First-principles data

SnZr (Cmcm)
functional: HSE
remark: doubtful
⟨vF⟩: 4.095 10⁵ m/s

Sr2AgAl (P4/mmm)
functional: LDA
⟨vF⟩: 3.896 10⁵ m/s

AgMgSr₂ (P4/mmm), cell parameters taken from Sr₂AgZn
functional: GGA-PBEsol
remark: doubtful
⟨vF⟩: 4.271 10⁵ m/s

Cu₃Rh (Pmm2)
functional: optB88-vdW
remark: doubtful
⟨vF⟩: 3.632 10⁵ m/s

CaIn₃ (Pm3̄m)
functional: MS1
remark: doubtful
⟨vF⟩: 10.02 10⁵ m/s

WAl2Cu (P4/mmm)
functional: r²SCAN
remark: doubtful
⟨vF⟩: 6.300 10⁵ m/s

As₂BiSb (R3m), under uniaxial strain of -0.5% in the [11̄00] direction
functional: LDA
remark: doubtful
⟨vF⟩: 5.429 10⁵ m/s

kotulskite (PdTe) (P63/mmc), -0.75% uniaxial strain along [0001]
functional: GGA-PBEsol
remark: doubtful
⟨vF⟩: 5.929 10⁵ m/s

CoW (Pm3̄m), cell parameters taken from CoFe
functional: LDA
remark: doubtful
⟨vF⟩: 4.616 10⁵ m/s

Cu₂NiPt (P4/mmm)
functional: GGA-PBEsol
⟨vF⟩: 2.394 10⁵ m/s
polycrystalline shear modulus in the Voigt-Reuss-Hill approximation: 69.71 GPa
modulus of elasticity (Hill average): 188.6 GPa
elastic modulus C11: 268.7 GPa
elastic modulus C12: 189.6 GPa
elastic modulus C13: 184.7 GPa

Au₃Cu (Pm3̄m)
functional: r²SCAN
⟨vF⟩: 8.980 10⁵ m/s

Cu3Au-type Pt₃Ti
functional: MS-PBEl
⟨vF⟩: 2.937 10⁵ m/s

AuTi₂V (P4/mmm)
functional: rSCAN
⟨vF⟩: 3.360 10⁵ m/s

AgLa₂Sr (P4mm)
functional: PBEsol+D3(BJ)
remark: doubtful
⟨vF⟩: 2.675 10⁵ m/s

Ba₂CuPd (R3m)
functional: TPSS
remark: doubtful
⟨vF⟩: 3.218 10⁵ m/s

Ta2MoZn (P4/mmm)
functional: optB88-vdW
remark: doubtful
⟨vF⟩: 3.955 10⁵ m/s